First-principles data

We ran DFT-PBE on a (112̄0)-oriented surface of ordered GaAs₀.₅Sb₀.₅ (space group P3m1, trigonal) (film thickness 6.3 Å) and found that its γ_surf is 0.41 J/m2.
When a (110)-oriented surface of L10 GaTi (film thickness 15.7 Å) is calculated with DFT-PBEsol, the γ_surf is 1.64 J/m2.
We ran DFT-PBE on a (0001)-oriented surface of C40 Sn₂Hf (film thickness 12.8 Å) and found that its γ_surf is 1.16 J/m2.
When a (100)-oriented surface of ordered Ga₀.₆Al₀.₄Sb (space group Imm2, orthorhombic) (film thickness 6.5 Å) is calculated with DFT-PBEsol, the γ_surf is 0.62 J/m2.
We ran SevenNet-l3i5 (machine-learned potential) on a (112̄0)-oriented surface of ordered ZrCoP₀.₅Sb₀.₅ (space group R3m, rhombohedral) (film thickness 4.2 Å) and found that its γ_surf is 1.47 J/m2.
We ran vdW-DF-C09 on a (110)-oriented surface of MoTiN (space group I4₁md, tetragonal) (film thickness 4.4 Å) (remark: doubtful: it includes the strain energy of another functional's geometry) and found that its γ_surf is 3.36 J/m2.
We ran DFT-PBE on a (001)-oriented surface of Mo₂TiSi₆ (space group C222, orthorhombic) (film thickness 6.5 Å) and found that its γ_surf is 2.08 J/m2.
We ran PET-OMat-S (machine-learned potential) on a (010)-oriented surface of ordered Hf₀.₈Zr₀.₂N (space group Immm, orthorhombic) (film thickness 4.5 Å) and found that its γ_surf is 1.20 J/m2.
When the (111) surface of antifluorite Na2S (space group Fm-3m) (15.1 Å film) is calculated with DFT-r2SCAN, the γ_surf is 0.30 J/m2.
We ran AM05 on a (101̄0)-oriented surface of TiNbN₂ (space group P3̄m1, trigonal) (film thickness 10.1 Å) (remark: doubtful: it includes the strain energy of another functional's geometry) and found that its γ_surf is 2.09 J/m2.
We ran EAM (force field) on a (110)-oriented surface of Al₂NiCo (space group P4/mmm, tetragonal) (film thickness 4.0 Å) and found that its γ_surf is 2.57 J/m2.
When the (100) surface of matlockite-type SrFBr (space group P4/nmm) (10.4 Å film) is calculated with DFT-r2SCAN, the γ_surf is 0.53 J/m2.
When a (010)-oriented surface of MoGeSi (space group P2₁/m, monoclinic) (film thickness 3.4 Å) is calculated with DFT-PBE, the γ_surf is 1.83 J/m2.
We ran DFT-PBE on a (112̄0)-oriented surface of Ca₄Sb₂Se (space group P6̄m2, hexagonal) (film thickness 5.0 Å) (remark: doubtful: it includes the strain energy of another functional's geometry) and found that its γ_surf is 0.53 J/m2.
When a (100)-oriented surface of ordered Cd₀.₈Hg₀.₂S (space group I4̄m2, tetragonal) (film thickness 6.3 Å) is calculated with LAK (remark: doubtful: it includes the strain energy of another functional's geometry), the γ_surf is 0.50 J/m2.
When a (110)-oriented surface of HfSiTe₄ (space group Cmc2₁, orthorhombic) (film thickness 3.8 Å) is calculated with PET-MAD-S 1.6 (machine-learned potential), the γ_surf is 0.34 J/m2.
When the (10-10) surface of wurtzite MgO (space group P63mc) (5.7 Å film) is calculated with DFT (LDA) (remark: doubtful: it includes the strain energy of another functional's geometry), the γ_surf is 1.45 J/m2. As measured, MgO (Fm-3m) has a mean surface energy of 1 J/m² (298 K, in vacuum).
When the (100) surface of MoAs2 (space group C2/m) (11.8 Å film) is calculated with DFT-r2SCAN, the γ_surf is 1.19 J/m2.
We ran DFT-PBEsol on a (101̄0)-oriented surface of RuRe (space group R3̄m, rhombohedral) (film thickness 5.5 Å) and found that its γ_surf is 3.38 J/m2.
We ran DFT-r2SCAN on a (010)-oriented surface of ordered YSc₀.₅Ga₀.₅N₂ (space group Cm, monoclinic) (film thickness 8.1 Å) and found that its γ_surf is 2.21 J/m2.
We ran rigid-ion Morse (force field) on a (001)-oriented surface of ordered Sn₀.₅Ge₀.₅O₂ (space group P2₁/c, monoclinic) (film thickness 10.2 Å) and found that its γ_surf is 1.95 J/m2.
When a (100)-oriented surface of FeNi (space group P4/nmm, tetragonal) (film thickness 6.2 Å) is calculated with EAM (force field), the γ_surf is 1.97 J/m2.
When a (110)-oriented surface of 3C-AlN (film thickness 7.8 Å) is calculated with WC, the γ_surf is 2.43 J/m2.
When a (0001)-oriented surface of α-quartz GeO₂ (film thickness 7.6 Å) is calculated with DFT-PBEsol, the γ_surf is 0.85 J/m2.